Simulation summary

Task: estimate the r2SCAN result for Ti replacing Al at the Σ7 (321) symmetric tilt boundary about [-111] in CsCl-type RuAl (1.00 nm² per solute atom) (remark: not checked against measurements).
Answer: segregation energy at the most stable site, relative to a substitutional site in bulk RuAl (negative = favorable segregation) 0.03 eV